Crystal	Case	Method	Remark	Oxygen-17 quadrupolar coupling C_Q [MHz]
amorphous InGaZnO<sub>4</sub> cooled from the melt at 270 K/ps	O atom (bonded to 2 Ga and 2 Zn at 1.84 to 2.24 Å), non-defective cell, melt-quench realization 3	HSE06 on r2SCAN geometries	such values missed their lab check; a learned potential made the glass	-3.10